Simulation summary

We ran harmonic transition-state theory on r2SCAN+rVV10//rev-vdW-DF2 on the reaction Sc(N(CH3)2)3* → Sc(CH3NCH2)(N(CH3)2)2* + H* on Al/Sc-terminated Al3Sc(111) precovered with 6.9 CH3 per nm² (slab cell with a surface area of 2.03 nm²) (remark: the same calculation in rev-vdW-DF2 missed its lab check on clean surfaces' barriers; may be too fast, as any rise to the separated fragments isn't counted) and found that its log10 of the forward rate constant in s⁻¹ (200 °C) is -0.3, its log10 of the forward rate constant in s⁻¹ (300 °C) is 2.0, its log10 of the forward rate constant in s⁻¹ (400 °C) is 3.7 and its log10 of the reaction probability per collision from the gas (300 °C, if the layer doesn't block it) is -4.7.
When a complex of a Ta dopant on a Zr site and an Al dopant on a Zr site in monoclinic ZrO$_{2}$ in P2$_{1}$/c, no. 14 (charge 0, atom: Ta with 7 O at 1.94 to 2.29 Å, part of the defect) is calculated with PBEsol ΔSCF on r2SCAN geometries (remark: such values missed their lab check, which had only other elements; the frozen core may make Ta's shifts 10 to 20% too large), the core-level Ta 4f binding-energy shift (relative to Ta on Zr's site at charge +1) is -0.38 eV.
When the recoil ejection of F from the surface of 4.9 nm⁻² single-silanol α-cristobalite SiO$_{2}$(101) modified by 4.9 nm⁻² HF (kick along the outward normal to the F atom, which has no covalent bonds to the surface and lies 1.97 Å below the highest atom, 1.63 nm² cell at 0 K, one trajectory after a recoil of 3.608 eV, the departing fragment being the kicked atoms with any ligands that hung on them, less any that have broken away) is calculated with r2SCAN molecular dynamics (remark: may be off, as the trajectory didn't conserve energy well), the kinetic energy of the departing fragment along the normal (at 8.79 fs) is 2.38 eV, the kinetic energy of the departing fragment along the normal (at 23.79 fs) is 0.86 eV, the kinetic energy of the departing fragment along the normal (at 39.16 fs) is 1.22 eV, the kinetic energy of the departing fragment along the normal (at 53.6 fs) is 1.06 eV, the kinetic energy of the departing fragment along the normal (at 68.94 fs) is 1.08 eV and the kinetic energy of the departing fragment along the normal (at 84.17 fs) is 1.07 eV.
We ran r2SCAN+rVV10//rev-vdW-DF2 on the reaction OH* → H* + O* on Al/Rh-terminated RhAl(110) precovered with 5.9 Al(CH3) per nm² (slab cell with a surface area of 1.01 nm²) (remark: the same calculation in rev-vdW-DF2 missed its lab check on clean surfaces' barriers; the layer rearranges into a higher form than its reference, and a lower one may exist; only an estimate, as no saddle converged) and found that its energy of the transition state less that on the clean surface, both relative to the gas is 0.90 eV.
When a shorted capacitor of polar (Pca21) ZrO2 (001) between W(110) electrodes (8 cation planes thick, bcc W strained to fit the film, abrupt single-domain model, polarization counted from cubic fluorite, with 1/2 O removed and 1/2 N added for each outermost cation at its top interface, polarized away from the top interface) is calculated with PBEsol on r2SCAN+rVV10 geometries (remark: not checked against measurements), the shift of the top interface's electron barrier from the stoichiometric interface's is -0.10 eV.
When an In atom (bonded to 6 O; 2.96 Å from the defect) at an O vacancy holding one H (charge -1; as H on metal; the missing O was bonded to 1 In, 1 Ga and 1 Zn; nearest metals Zn at 1.5 Å, Ga at 1.8 Å, In at 2.0 Å, Ga at 2.7 Å and Zn at 3.5 Å) in amorphous mixed oxide of indium, gallium and zinc in the atomic proportions 2:1:1 is calculated with LAK on r2SCAN geometries (remark: such values missed their lab check, which had only other elements; a learned potential made the glass; the structure isn't a minimum in HSE06; it may ionize in a larger cell; metals trap two of the electrons, and in HSE06 such forms are almost never as stable as charge +1), the quadrupole coupling C_Q of ¹¹⁵In is 133 MHz.
When the reaction MoO2(acac)2* → MoO2(acac)* + acac* on Mo(111) (acac: acetylacetonate) is calculated with harmonic transition-state theory on rev-vdW-DF2 (remark: this method missed its lab check on barriers; no saddle, as the path falls straight to the products), the log10 of the forward rate constant in s⁻¹ (200 °C) is 10.1, the log10 of the forward rate constant in s⁻¹ (300 °C) is 10.6 and the log10 of the forward rate constant in s⁻¹ (400 °C) is 11.0.
When N on O's site near the interface of amorphous Al2O3 on amorphous InGaZnO4 (0.6 Å into the amorphous InGaZnO4 from interface 2) is calculated with TASK (remark: one site in one model; the glass itself may hold the carrier; the same calculation in HSE06 missed its lab check), the transition level above valence band of amorphous InGaZnO4 (+1/0) is 0.95 eV and the transition level above valence band of amorphous InGaZnO4 (0/-1) is 1.63 eV.
When the reaction Si-O + H2S → Si-SH + H-O of one molecule with one Si-O bond in organosilicate glass (SiCOH) with one methyl group to each Si (modelled as Si22C22O33H66) (at one 1.61 Å bond picked as typical, with the attacked Si bonded to 3 O and 1 C, and the leaving O to 2 Si at an angle of 149° to the bond) is calculated with PBE0-D3(BJ) on r2SCAN+rVV10 geometries (remark: not checked against measurements; the glass is a bond-switching model), the energy of the molecule beside the bond before it reacts (relative to the free gas and the empty glass) is -0.45 eV.
When the breakup of surface-bound Ta(CH$_{3}$O)$_{4}$N into surface-bound Ta(CH$_{3}$O)$_{4}$ and N fragments on (10$\bar{1}$1)-oriented, N-terminated epsilon-phase TaN is calculated with optB88-vdW//rev-vdW-DF2 (remark: the same calculation in rev-vdW-DF2 missed its lab check; the saddle has no imaginary mode on a rigid slab; the barrier may be too low, as DFT didn't follow the whole path), the activation barrier from the adsorbed reactant is 0.69 eV.
When the transition structure for PtH(SH)Cl2(CO)2 formation from PtCl2(CO)2 and H2S by gas-phase oxidative addition (along the singlet reaction coordinate) is calculated with ωB97X-D3(BJ), the S-H distance (breaking bond) is 1.68 Å, the S-H Mayer bond order (breaking bond) is 0.44, the Pt-S distance (forming bond) is 2.37 Å, the Pt-S Mayer bond order (forming bond) is 0.71, the Pt-H distance (forming bond) is 1.67 Å and the Pt-H Mayer bond order (forming bond) is 0.49.
When Hf randomly substituted for Si in NiSi in Pnma, no. 62 (concentration 6% on the silicon sublattice, 3.1 per 100 sites overall, frozen ions, orientationally averaged) is calculated with LDA + Kubo-Greenwood on PBEsol geometries (remark: many defects may have changed form on relaxing), the residual resistivity is 63.8 μΩ cm and the residual resistivity per defect concentration is 20 μΩ cm per % of sites.
We ran HSE06 on r2SCAN geometries on an O atom (bonded to 1 In and 2 Ga; 3.80 Å from the defect) at an O vacancy (charge 0; the missing O was bonded to 2 In, 1 Ga and 1 Zn; nearest metals In at 1.7 Å, Ga at 1.8 Å, Zn at 2.2 Å, In at 2.4 Å and In at 3.4 Å) in amorphous mixed oxide of indium, gallium and zinc in the atomic proportions 3:2:1 (remark: such values missed their lab check; a learned potential made the glass; the sign means little, as η is near 1) and found that its quadrupole coupling C_Q of ¹⁷O is 4.23 MHz.
We ran harmonic transition-state theory on RPBE//rev-vdW-DF2 on the reaction CCH2CHCCCHCHC* → CCH2CHCC* + CHCHC* on Ir(100) and found that its log10 of the forward rate constant in s⁻¹ (200 °C) is -3.9, its log10 of the forward rate constant in s⁻¹ (300 °C) is -0.8, its log10 of the forward rate constant in s⁻¹ (400 °C) is 1.4 and its log10 of the backward rate constant in s⁻¹ (300 °C, per site at unit coverages) is 1.0.
We ran CCSD(T) with measured sublimation enthalpies on the reaction Ru(PhEt)(chd)(g) + 35/6 O3(g) → Ru(s) + C6H6(g) + 8 CO2(g) + 9/2 H2(g) + 3/2 H2O(g) (PhEt: ethylbenzene, chd: 1,3-cyclohexadiene) and found that its reaction enthalpy at 298 K is -46.30 eV.
We ran PBE0-D3(BJ)//ωB97X-D3(BJ) on the gas-phase dissociative electron attachment e⁻ + Co(NH2)(iPr-amd) → Co(NH2)⁻ + iPr-amd (iPr-amd: N,N'-diisopropylacetamidinato) (remark: not checked against measurements) and found that its thermochemical threshold energy at 0 K is 3.00 eV.
We ran LAK ΔSCF on r2SCAN geometries on an O atom (neighbours Ga at 1.94 Å (which has 4 O), Zn at 2.00 Å (4 O), Zn at 2.02 Å (3 O), Zn at 2.04 Å (4 O); 2.5 Å from the defect) at an O vacancy (charge 0; the missing O was bonded to 2 In and 2 Zn; nearest metals Zn at 1.6 Å, In at 1.9 Å, In at 2.4 Å, Zn at 2.6 Å and Ga at 3.3 Å) in amorphous In-Ga-Zn oxide (In:Ga:Zn = 1:1:2) (remark: not checked against measurements; a learned potential made the glass) and found that its core-level O 1s binding-energy shift (relative to its element's mean in the defect-free film) is 0.72 eV.
We ran PBEsol on HSE06 geometries on a complex of H at an interstitial site and a F dopant on an O site in theta-Al$_{2}$O$_{3}$ (charge -1, spin 1/2, on the O site with 3 Al at a mean 1.83 Å, about C1 symmetry, nucleus: Al with 3 O at 1.76 to 1.80 Å and 1 F at 1.93 Å, with the most spin) (remark: this charge is never the stable one) and found that its quadrupole coupling eQVzz/h of ²⁷Al is 10.8 MHz and its net spin on the atom (in its Voronoi cell) is 0.281 electrons.
When SiHI$_{2}$ on Co/Si-terminated CoSi(100) with 13.7 preadsorbed Si atoms per nm² (slab cell with a surface area of 1.17 nm²) is calculated with rev-vdW-DF2, the shortest bond from adsorbate Si to surface Si is 2.34 Å, the longest I-Si bond length within the adsorbate is 2.49 Å and the Si-H bond length within the adsorbate is 1.49 Å.
We ran transition-state theory with Eckart tunneling on ωB97M-V//ωB97X-D3(BJ) on the gas-phase protolysis TaH3Cp2 + N2H4 → TaH3(NH2NH)Cp + CpH (remark: this method missed its lab check on rates) and found that its log10 of the rate constant in cm³ molecule⁻¹ s⁻¹ (100 °C, high-pressure limit) is -34.0, its log10 of the rate constant in cm³ molecule⁻¹ s⁻¹ (200 °C, high-pressure limit) is -29.9, its log10 of the rate constant in cm³ molecule⁻¹ s⁻¹ (300 °C, high-pressure limit) is -27.2 and its log10 of the rate constant in cm³ molecule⁻¹ s⁻¹ (400 °C, high-pressure limit) is -25.2.
We ran PBEsol ΔSCF on HSE06 geometries on an O atom (bonded to 1 Ga at 1.97 Å, 2 Zn at 1.99 to 2.04 Å and 1 In at 2.36 Å; 2.9 Å from the defect's centre; 3.3 Å into the amorphous InGaZnO4 from the interface) at Cu on Ga's site with added H (charge -1; 3.7 Å into the amorphous InGaZnO4 from the interface) in a stack of a-SiO$_{2}$ on a-InGaZnO$_{4}$ (model 2) (remark: atoms' shifts narrowly missed their lab check; one small model of the interface; includes a wider rearrangement of the stack; a lower structure may be missing) and found that its core-level O 1s binding-energy shift (relative to the same atom without the defect) is 0.22 eV, its initial-state part of the O 1s shift (relative to the same atom without the defect) is 0.47 eV and its final-state (screening) part of the O 1s shift (relative to the same atom without the defect) is -0.25 eV.
When the second transition state in the aqueous oxidation of the Si-Si bond of Si(OH)F-Si on an edge of a ten-atom cage cut from silicon and capped with H, as on a (100) face (a cluster model of silicon) by ClO⁻ (3 further explicit waters, etchant at 1 mol/L, multistep oxidation; at this point: Si-O forms, Si-Si breaks and O-Cl breaks) is calculated with ωB97M-V/SMD//B3LYP-D4, the Si-Si Wiberg bond order (bond to the leaving group) is 0.73, the intrinsic atomic orbital charge on the central Si is 1.22 e and the intrinsic atomic orbital charge on the leaving Si is 0.00 e.
We ran PBEsol (partly with r2SCAN force constants) + T-matrix and Boltzmann transport on Re on C's site in 4H-SiC in P63mc (4H polytype, quasi-cubic (k) C site, charge +1, 2 unpaired electrons, Re relaxed off the site, no free-carrier scattering, 1e20 defects/cm³) (remark: the same calculation in r2SCAN missed its lab check on dopants that give free carriers; the defect's scattering is probably a little low; leaves out scattering by the defect's spin or reorientation; from a small supercell, whose images affect the defect strongly) and found that its mean phonon-defect scattering rate (2 THz) is 7.4 ns⁻¹, its mean phonon-defect scattering rate (3 THz) is 330 ns⁻¹, its mean phonon-defect scattering rate (4 THz) is 420 ns⁻¹, its mean phonon-defect scattering rate (6 THz) is 84 ns⁻¹, its mean phonon-defect scattering rate (8 THz) is 170 ns⁻¹ and its mean phonon-defect scattering rate (12 THz) is 160 ns⁻¹.
When Ta on Hf's site next to Y on Zr's site in HfZrO4 in Pc (polar orthorhombic phase, Hf and Zr in alternate (001) planes, charge -1, spin 1/2, about C1 symmetry, nucleus: Ta with 7 O at 1.95 to 2.29 Å, part of the defect and with the most spin) is calculated with PBEsol on HSE06 geometries, the net spin on the atom (in its Voronoi cell) is 0.542 electrons.
We ran RPBE ΔSCF on r2SCAN+rVV10 geometries on an O atom (bonded to C and Si, and to 2 W of the surface) of intact adsorbed Si(OEt)4 on bare W(110) slab (coverage = 0.88/nm2) (remark: not checked against measurements; partly dissociated, with a bond stretched by over 18%; at best metastable, as a reacted form is lower) and found that its core-level O 1s binding-energy shift (relative to O bonded to C and Si in gaseous Si(OEt)4, after adding the adsorbate-free surface's work function) is -0.56 eV.
We ran DFT-HSE06 on a Te dopant on an O site in cubic In$_{2}$O$_{3}$ (charge +1, spin 1/2, about C1 symmetry, nucleus: Te with 1 O at 2.25 Å and 4 In at 2.55 to 3.06 Å, part of the defect and with the most spin) (remark: this charge is never the stable one; the isotropic part lacks core polarization; in a test radical the isotropic part was over 25% off the all-electron value) and found that its isotropic ¹²⁵Te hyperfine coupling a is -1703 MHz and its axial ¹²⁵Te hyperfine coupling b (A∥ = a + 2b) is -403 MHz.
When PtF* + H* -> Pt* + HF* on platinum(111) is calculated with rev-vdW-DF2 (remark: this method missed its lab check; the saddle is only one stage's, and another may be higher; DFT didn't follow the whole path), the activation barrier from the separately adsorbed reactants is 0.51 eV.
We ran r2SCAN-D4//ωB97X-D3(BJ) on the gas-phase dissociative electron attachment e⁻ + ZrCl3(hfac) → ZrCl2(hfac) + Cl⁻ (hfac: hexafluoroacetylacetonato) (remark: not checked against measurements) and found that its thermochemical threshold energy at 0 K is 0.01 eV.
We ran DFT-r2SCAN on the 13 O atoms (those within 4 Å of the defect) at an O vacancy (charge +2; the missing O was bonded to 2 In and 2 Zn; nearest metals Zn at 2.4 Å, In at 2.5 Å, Zn at 2.7 Å, In at 2.8 Å and Zn at 2.9 Å) in a-In-Zn-O (cation ratio In:Zn = 1:1) (remark: not checked against measurements; a learned potential made the glass; without the cell's charged background, about 0.2 eV higher per unit of positive charge) and found that its mean initial-state O 1s binding-energy shift (relative to the same atoms without the defect) is 0.20 eV.
When the product complex (PC) for WH(O)F$_{3}$ + H$_{2}$ → WH$_{2}$(O)F$_{2}$ + HF (protolysis, gas phase) (singlet state) is calculated with ωB97X-D3(BJ), the W-F distance (bond that the reaction breaks) is 2.59 Å, the W-F Mayer bond order (bond that the reaction breaks) is 0.14, the H-H distance (bond that the reaction breaks) is 2.83 Å, the H-H Mayer bond order (bond that the reaction breaks) is 0.00, the W-H distance (bond that the reaction forms) is 1.70 Å and the W-H Mayer bond order (bond that the reaction forms) is 0.95.
We ran RPBE//rev-vdW-DF2 on the reaction HI* → H* + I* on Al/Cu-terminated θ-CuAl2(101) (remark: the saddle is mainly another motion than the bond's breaking) and found that its activation barrier from the adsorbed reactant is 0.03 eV and its energy of the transition state relative to the gas-phase reactant is 0.10 eV.
We ran LAK ΔSCF on r2SCAN geometries on an O atom (neighbours Ga at 1.79 Å (which has 4 O), Ga at 1.96 Å (5 O), In at 2.33 Å (4 O); 3.23 Å from the defect) at an O vacancy with one H 2.5 Å away (charge -1; as H on metal; the missing O was bonded to 2 In, 1 Ga and 1 Zn; the metals nearest to the vacant site are In at 1.8 Å, In at 1.9 Å, Ga at 2.3 Å, Zn at 2.5 Å and Zn at 3.7 Å) in amorphous mixed oxide of indium, gallium and zinc in the atomic proportions 1:3:2 (remark: not checked against measurements; a learned potential made the glass; metals trap two of the electrons, and in HSE06 such forms are almost never as stable as charge +1; without the cell's charged background, about 0.2 eV higher per unit of positive charge) and found that its core-level O 1s binding-energy shift (relative to its element's mean in the defect-free film) is -0.49 eV.